CaMgTl2BrCl5 (P1); DFT (PBEsol) (remark: doubtful); mean electron mass 0.45 electron masses
ScZr4Zn (Cmmm); DFT (PBEsol); volume 20.9 Å³ per atom
alpha-germanium(II) telluride, +0.5% biaxial strain in the (0001) plane; PET-MAD-S 1.6 (machine-learned potential); mean lattice thermal conductivity at 300 K 3.934 W/(m K); lattice thermal conductivity across the c axis at 300 K 4.634 W/(m K); lattice thermal conductivity along the c axis at 300 K 2.535 W/(m K); mean lattice thermal conductivity at 300 K with a single isotope of each element 4.066 W/(m K) [lab value: GeTe (R3m): thermal conductivity = 3 W/(m K) (1e+21 carriers per cm³, 300 K, lattice part, pristine, p-type); unstrained GeTe (R3m): thermal conductivity = 4.4 W/(m K)]
ordered Zn₀.₅Hg₀.₅S (I-42d); PET-MAD-S 1.6 (machine-learned potential); shear modulus (Hill average) 21.40 GPa; Young's modulus (Hill average) 57.76 GPa; elastic constant C11 82.02 GPa; elastic constant C12 56.75 GPa; elastic constant C13 55.42 GPa; elastic constant C33 77.28 GPa
ordered Zr₀.₅Ti₀.₅N (Pmma); DFT (PBEsol); electron-phonon coupling constant λ 0.433; electrons' mean free path at 300 K 6.620 nm
NaICl₂ (C2/c); PBE0; volume 32.0 Å³ per atom
InVAsF₆ (P3); hybrid DFT (HSE06) (remark: without LO-TO splitting); top optical phonon 590 cm⁻¹
BaLa2Ni (R3m); DFT (PBEsol); volume 35.4 Å³ per atom
ordered ZnSe₀.₅Te₀.₅ (P3m1); Stillinger-Weber (force field) (remark: without LO-TO splitting); top optical phonon 319 cm⁻¹
titanium niobium nitride Ti₂NbN₃ (I4/mmm); DFT (r2SCAN); energy of formation -1.70 eV per atom
InPbSb (P3m1); hybrid DFT (HSE06); calculated band gap 0.00 eV
rubidium iridium sulfide RbIrS₂ (R3m); DFT (PBEsol); static permittivity 10.8